DFT results

compound & case & functional & remark & decadic logarithm of the forward rate coefficient in s⁻¹ at 200 °C & decadic logarithm of the forward rate coefficient in s⁻¹ at 300 °C & decadic logarithm of the forward rate coefficient in s⁻¹ at 400 °C \\
\hline
reaction Ir(cod)(Cp)* → Ir(Cp)* + cod* on Ir(211) precovered with 1.6 (Cp) per nm² & 1.82 nm² cell, cod: 1,5-cyclooctadiene & harmonic transition-state theory on rev-vdW-DF2 & this method missed its lab check on clean surfaces' barriers; an adsorbate's ring lies on the surface, and has nearly left its metal; the barrier may be far too high, as the path may not begin at the reactant's lowest pose; the path may rise further; only an estimate, as no saddle converged; may be too fast, as any rise to the separated fragments isn't counted & -13.8 & -8.8 & -5.3 \\
reaction Ru(C2H5)Cp(CO)2* → Ru(C2H5)Cp(CO)* + CO* on Ru(0001) precovered with 10.1 O per nm² & surface cell area 1.59 nm² & harmonic transition-state theory on r²SCAN+rVV10//rev-vdW-DF2 & the same calculation in rev-vdW-DF2 missed its lab check on clean surfaces' barriers; may be too fast, as any rise to the separated fragments isn't counted & 12.4 & 12.4 & 12.4 \\
reaction MoHCp(CO)3* → MoH(cyclo[CCHCHCHCH])(CO)3* + H* on Mo(110) precovered with 1.7 (Cp) per nm² & surface cell area 1.75 nm² & harmonic transition-state theory on optB88-vdW//rev-vdW-DF2 & the same calculation in rev-vdW-DF2 missed its lab check on clean surfaces' barriers; an adsorbed state may be short-lived; it may split as it lands; the barrier may be too high, as the path starts above the reactants' lowest state; may be too fast, as any rise to the separated fragments isn't counted & -4.6 & -1.4 & 0.9 \\
Rh(CH2CHCH2)2(CH2CHCH)* dissociation into Rh(CH2CHCH2)2* and CH2CHCH* on Rh(100) & - & harmonic transition-state theory on rev-vdW-DF2 & this method missed its lab check on barriers; a bond is so stretched that an adsorbate may be little more than its pieces; the path may not begin at the reactant's pose & 11.3 & 11.6 & 11.9 \\